Formula & Symmetry & Case & Method & Result \\
\hline
tetragonal GeSi5 & I-4m2, no. 119 & under uniaxial strain of -2.4% in the [001] direction & GGA-PBEsol & elastic strain energy 4.211 meV atom⁻¹; stress along the uniaxial loading direction (positive for tension) -2.687 GPa \\
rock-salt CdS & Fm-3m & +3% uniaxial strain along [001] & vdW-DF-C09 & elastic strain energy 6.901 meV atom⁻¹; stress along the uniaxial loading direction (positive for tension) 3.475 GPa \\
tetragonal Ca3GaZn2 & P4/mmm, no. 123 & (100)-plane biaxial strain: +1% & PET-OMAD-S (machine-learned potential) & elastic strain energy 0.817 meV atom⁻¹; mean in-plane normal stress in the tension-positive convention 0.556 GPa \\
monoclinic ordered Zr0.5Ti0.5O2 & C2, no. 5 & (001)-plane biaxial strain: +1.5% & MS-PBEl & elastic strain energy 3.936 meV atom⁻¹; mean in-plane normal stress in the tension-positive convention 3.144 GPa \\
HP-Bi2O3 & P31c & -0.8% biaxial strain in the (0001) plane & GGA-PBEsol & elastic strain energy 0.819 meV atom⁻¹; mean in-plane normal stress in the tension-positive convention -1.104 GPa \\
tetragonal CaH6Mg2 & P4/mmm, no. 123 & (110)-plane biaxial strain: +0.8% & r2SCAN+D3(BJ)-ATM & elastic strain energy 0.514 meV atom⁻¹; mean in-plane normal stress in the tension-positive convention 0.880 GPa \\
orthorhombic zinc silicon nitride & Pna21, no. 33 & applied [001]–[100] shear of +1.8% & vdW-DF-cx & elastic strain energy 0.956 meV atom⁻¹; shear stress component 1.624 GPa \\
hexagonal molybdenum dinitride & P-6m2, no. 187 & (0001)-plane biaxial strain: -3% & OFR2 & elastic strain energy 37.41 meV atom⁻¹; mean in-plane normal stress in the tension-positive convention -21.74 GPa \\
orthorhombic AlAsGa6Sb6 & Imm2, no. 44 & under uniaxial strain of +0.5% in the [100] direction & SG4 & elastic strain energy 0.150 meV atom⁻¹; stress along the uniaxial loading direction (positive for tension) 0.413 GPa \\
tetragonal Al2GaInN4 & I-42m, no. 121 & (001)-plane biaxial strain: -2.4% & r²SCAN & elastic strain energy 11.33 meV atom⁻¹; mean in-plane normal stress in the tension-positive convention -6.447 GPa \\
tetragonal zircon bismuth orthovanadate & I41/amd, no. 141 & under uniaxial strain of +3% in the [001] direction & PET-OMAD-S (machine-learned potential) & elastic strain energy 7.584 meV atom⁻¹; stress along the uniaxial loading direction (positive for tension) 5.510 GPa \\
cubic Ga2NSc6 & Fm-3m, no. 225 & under biaxial strain of +1% in the (001) plane, other dimensions fixed & PET-OMat-S (machine-learned potential) & elastic strain energy 2.284 meV atom⁻¹; mean in-plane normal stress in the tension-positive convention 1.863 GPa \\
rhombohedral Ba2CdO6Te & R-3, no. 148 & (0001)-plane biaxial strain: +1.2% & SevenNet-0+D3(BJ) (machine-learned potential) & elastic strain energy 2.316 meV atom⁻¹; mean in-plane normal stress in the tension-positive convention 2.064 GPa \\
beta-gallium(III) nitride & - & under uniaxial strain of +0.75% in the [111] direction & Stillinger-Weber (force field) & elastic strain energy 0.622 meV atom⁻¹; stress along the uniaxial loading direction (positive for tension) 2.346 GPa \\
tetragonal AlTa4W5 & P4/mmm, no. 123 & (001)-plane biaxial strain: -0.5% & EAM (force field) & elastic strain energy 0.830 meV atom⁻¹; mean in-plane normal stress in the tension-positive convention -1.573 GPa \\
trigonal AgCl3Mg & P-31m, no. 162 & (11-20)-plane biaxial strain: +1.2% & DFT-LDA & elastic strain energy 1.105 meV atom⁻¹; mean in-plane normal stress in the tension-positive convention 0.713 GPa \\